DFT results

Task: estimate the r²SCAN result for YPt5Ga2 (Immm).
Answer: density of states at the Fermi level with spin-orbit coupling 0.39 per eV per atom

Q: What does r²SCAN give for Mg4Ir3Zn (I4/mmm)?
A: The density of states at the Fermi level with spin-orbit coupling is 0.28 per eV per atom and the SOC-corrected cohesive energy is 3.75 eV/atom.

Q: What does r²SCAN give for Y₂Ni₃IrP₄ (#115)?
A: The density of states at the Fermi level with spin-orbit coupling is 0.38 per eV per atom and the SOC-corrected cohesive energy is 5.21 eV/atom.

Q: What does r²SCAN give for Ca₅CuAu₂ (#55)?
A: The density of states at the Fermi level with spin-orbit coupling is 0.51 per eV per atom.

Task: estimate the r²SCAN result for SrPt₃As (#99).
Answer: density of states at the Fermi level with spin-orbit coupling 0.61 per eV per atom

Q: What does r²SCAN give for kappa-Hf₉W₄Co?
A: The density of states at the Fermi level with spin-orbit coupling is 0.94 per eV per atom and the SOC-corrected cohesive energy is 6.49 eV/atom.

Task: estimate the r²SCAN result for Hf₈MnPd₃ (#123).
Answer: density of states at the Fermi level with spin-orbit coupling 0.69 per eV per atom

Q: What does r²SCAN give for Hf₆ZrTi₂ (#191)?
A: The density of states at the Fermi level with spin-orbit coupling is 0.71 per eV per atom and the SOC-corrected cohesive energy is 5.62 eV/atom.